DFT results

Within r2SCAN on HSE06 geometries, a ruthenium-for-hafnium substitution (RuHf) in baddeleyite-type hafnium oxide (charge +2, spin 1, about C1 symmetry, nucleus: Ru with 7 O at 1.85 to 2.13 Å, part of the defect and with the most spin) (remark: transition-metal guests' couplings missed their lab check; the orbital term is left out, and may be large) is found to have an isotropic hyperfine coupling constant a_iso for ruthenium-101 of 57.5 MHz and an axial component b of the ¹⁰¹Ru hyperfine tensor (A∥ = A_iso + 2b) of -7.99 MHz.